Calculated properties

H-passivated Si(100)-2×1 surface made up of H–Si–Si–H dimers, band of the antisymmetric deformation of CH3 bonded to Si (6 modes per cell) at the reacting site after the step Si-H* + SiMe3Cl → Si-SiMe3* + HCl, lateral cell size 1.2 nm² / r²SCAN+rVV10 (remark: the product may have lower forms) / min. harmonic freq. in the band 1428 cm^-1 / ω_harm (highest mode of the band) 1452 cm^-1